Calculated properties

With r2SCAN+rVV10, we obtain for monoclinic Hg₃ZrS₂Cl₆ in P2₁/c, No. 14 a density of 5.18 g/cm³, an energy above competing phases of -33 meV/atom and a cohesive energy of 3.11 eV/atom. In experiments on Hg3ZrS2Cl6 (monoclinic), the density is 5.13 g/cm³ (X-ray density).
Calculations on cubic magnesium mercury telluride (MgHg₃Te₄) in P-43m, No. 215 with DFT (r2SCAN) yield a density of 6.73 g/cm³, an energy above competing phases of 13 meV/atom and a cohesive energy of 1.93 eV/atom.
With r2SCAN+U, we obtain for hexagonal zinc metatitanate a density of 5.18 g/cm³ and an energy above competing phases of 11 meV/atom. When it is measured, the density is 5.16 g/cm³.
Calculations on DyHCl2 in P63/mmc with r2SCAN+rVV10 yield a density of 5.04 g/cm³ and an energy above competing phases of -41 meV/atom.
With optB86b-vdW, we obtain for trigonal Al₂CS in P-3m1, No. 164 a density of 2.62 g/cm³ and an energy above competing phases of -27 meV/atom.
With r2SCAN+rVV10, we obtain for monoclinic zinc gold gallium selenide (ZnAuGaSe₃) in Cm, No. 8 a density of 6.68 g/cm³, an energy above competing phases of 105 meV/atom, a cohesive energy of 3.26 eV/atom and a states at Fermi level of 0.01 per eV per atom.
With r2SCAN+U, we obtain for rhombohedral lithium bismuth cobalt oxide (Li₂BiCo₃O₈) in R-3m, No. 166 a density of 6.17 g/cm³ and an energy above competing phases of 22 meV/atom.
Calculations on orthorhombic Ti₆CrCo₅ intermetallic in Cmmm, No. 65 with DFT (r2SCAN) yield a density of 6.60 g/cm³, an energy above competing phases of 20 meV/atom, a cohesive energy of 4.92 eV/atom and a states at Fermi level of 0.48 per eV per atom.
Calculations on triclinic Ca₆MnAl(BO₃)₆ in P-1, No. 2 with r2SCAN+U yield a density of 3.35 g/cm³ and an energy above competing phases of 39 meV/atom.
Calculations on tetragonal magnesium germanium nitride in I-42d, No. 122 with DFT (r2SCAN) yield a density of 4.43 g/cm³, an energy above competing phases of 27 meV/atom and a cohesive energy of 4.50 eV/atom. When MgGeN2 (Pna21) is measured, the density is 4.41 g/cm³ (X-ray density, X-ray powder diffraction).
With r2SCAN+U, we obtain for monoclinic radium chromium oxide (RaCr₂O₆) in C2/m, No. 12 a density of 5.08 g/cm³ and an energy above competing phases of 106 meV/atom.
Calculations on EuGe2-type strontium digermanide with DFT (r2SCAN) yield a density of 5.08 g/cm³, an energy above competing phases of -46 meV/atom, a cohesive energy of 3.76 eV/atom and a states at Fermi level of 0.09 per eV per atom.